Calculated properties

Within r2SCAN+SOC, a neutral N interstitial in Y3Sc3IrTe2 (P31m) (27-atom cell, from the pure elements) (remark: doubtful: it includes the strain energy of another functional's geometry) is found to have a defect formation energy of -2.79 eV.
A neutral O vacancy (V_O) (next to 1 Ta and 1 Ti) in MgTiTa₂O₈ (C2) (24-atom cell, from the pure elements) was studied in r2SCAN+D3(BJ) (remark: doubtful: it includes the strain energy of another functional's geometry), where its defect formation energy equals 5.57 eV.
Within DFT-PBEsol, a neutral Ge-on-Sn antisite (Ge_Sn) in ordered Sn₀.₅Ge₀.₂₅Si₀.₂₅ (I4̄2d) (32-atom cell, from the pure elements) is found to have a defect formation energy of 0.04 eV.
Within DFT-HSE06, a neutral Cu-on-Y antisite (Cu_Y) (next to 2 Cu and 5 Pd) in Y₄Pd₃Cu (Pmm2) (32-atom cell, from the pure elements) (remark: doubtful: it includes the strain energy of another functional's geometry) is found to have a defect formation energy of 1.98 eV.
Within SG4, a neutral Cd-on-Te antisite (Cd_Te) (next to 4 Cd) in Cd₅Zn₃Se₆Te₂ (R3m) (48-atom cell, from the pure elements) (remark: doubtful: it includes the strain energy of another functional's geometry) is found to have a defect formation energy of 2.22 eV.
The neutral B interstitial (Bᵢ) in Ca₃Ir₄Ge₄ (I4̄3m) (33-atom cell, from the pure elements) was studied in SG4 (remark: doubtful: it includes the strain energy of another functional's geometry), where its defect formation energy equals 0.82 eV.
A neutral Ir vacancy (next to 10 Ir and 2 Zn) in Ir7Zn (Fm-3m) (32-atom cell, Zn-rich) was studied in DFT-HSE06 (remark: doubtful: it includes the strain energy of another functional's geometry), where its defect formation energy equals 2.22 eV.
Within mBEEF, a neutral Sb vacancy in In4P3Sb (R3m) (32-atom cell, from the pure elements) (remark: doubtful: it includes the strain energy of another functional's geometry) is found to have a defect formation energy of 1.71 eV.